tetragonal AlNSc$_{2}$Zr (P4/mmm, #123) by PBEsol => phonon-limited resistivity at 300 K 22.5 μΩ cm
orthorhombic LaPtRhY (Amm2, #38) by r2SCAN => phonon-limited resistivity at 300 K 20.8 μΩ cm
monoclinic CN$_{3}$Ta$_{4}$ (P2/m, #10) by r2SCAN => phonon-limited resistivity at 300 K 26.1 μΩ cm
orthorhombic AlAuTa$_{2}$ (Cmm2, #35) by r2SCAN => phonon-limited resistivity at 300 K 32.0 μΩ cm
cubic Rh$_{6}$SbSn (Fm$\bar{3}$m, #225) by r2SCAN => phonon-limited resistivity at 300 K 31.3 μΩ cm
hexagonal NSSc$_{2}$ (P6$_{3}$/mmc, #194) by r2SCAN => phonon-limited resistivity at 300 K 27.1 μΩ cm
Zr4AlC2As (P-6m2) by PBEsol => phonon-limited resistivity at 300 K 36.4 μΩ cm
tetragonal BaNi$_{2}$ScSi$_{2}$ (P4mm, #99) by PBEsol => phonon-limited resistivity at 300 K 55.3 μΩ cm
orthorhombic Al$_{2}$IrPt (Cmme, #67), lattice parameters set to IrCuAl$_{2}$ values by r2SCAN => phonon-limited resistivity at 300 K 20.4 μΩ cm
hexagonal LaMg$_{3}$ (P6$_{3}$/mmc, #194) by r2SCAN => phonon-limited resistivity at 300 K 109.5 μΩ cm
orthorhombic GaTi$_{2}$ (Immm, #71) by r2SCAN => phonon-limited resistivity at 300 K 29.3 μΩ cm
rhombohedral NiRu$_{3}$Y$_{2}$ (R$\bar{3}$m, #166), lattice parameters set to Sc$_{2}$Ru$_{3}$Ni values by PBEsol => phonon-limited resistivity at 300 K 26.3 μΩ cm
orthorhombic CN$_{3}$VW$_{3}$ (Pmm2, #25) by r2SCAN => phonon-limited resistivity at 300 K 20.6 μΩ cm
hexagonal N$_{4}$Ta$_{3}$Ti (P$\bar{6}$m2, #187) by r2SCAN => phonon-limited resistivity at 300 K 57.1 μΩ cm
hexagonal AsC$_{2}$SnZr$_{4}$ (P$\bar{6}$m2, #187) by PBEsol => phonon-limited resistivity at 300 K 20.6 μΩ cm
TiIr (Cmmm) by r2SCAN => phonon-limited resistivity at 300 K 28.8 μΩ cm
monoclinic CN$_{3}$Nb$_{2}$Ti$_{2}$ (P2/m, #10) by PBEsol => phonon-limited resistivity at 300 K 27.7 μΩ cm
hexagonal Al$_{3}$AuLa$_{3}$Si$_{2}$ (P$\bar{6}$2m, #189) by PBEsol => phonon-limited resistivity at 300 K 121.9 μΩ cm
tetragonal AgCo$_{2}$Si$_{2}$ (P4/mbm, #127) by r2SCAN => phonon-limited resistivity at 300 K 13.1 μΩ cm
rhombohedral Au$_{2}$BaGa (R$\bar{3}$m, #166) by PBEsol => phonon-limited resistivity at 300 K 26.5 μΩ cm
orthorhombic MoPtRhW (Pmmm, #47) by PBEsol => phonon-limited resistivity at 300 K 14.1 μΩ cm
hexagonal HfZr$_{2}$ (P$\bar{6}$m2, #187) by PBEsol => phonon-limited resistivity at 300 K 43.2 μΩ cm
hexagonal CuPY (P$\bar{6}$m2, #187) by r2SCAN => phonon-limited resistivity at 300 K 31.9 μΩ cm
tetragonal NbS (I4$_{1}$md, #109) by PBEsol => phonon-limited resistivity at 300 K 30.0 μΩ cm